Calculated properties

At the DD-PBE0 on HSE06 geometries level, a hydrogen interstitial defect neighboring a hydrogen interstitial defect in o-hafnium oxide [Pca21] (charge +1, spin 1/2, about C1 symmetry, nucleus: Hf with 7 O at 2.05 to 2.22 Å, 4.63 Å from the atom with the most spin) (remark: hardly checked against measurements for such a metal; this charge is never the stable one; the electron may be partly the host's own; the orbital term is left out, and may be large; the isotropic part lacks core polarization) shows an isotropic ¹⁷⁷Hf hyperfine coupling a of 35.5 MHz and an axial ¹⁷⁷Hf hyperfine coupling b (A∥ = a + 2b) of 0.96 MHz.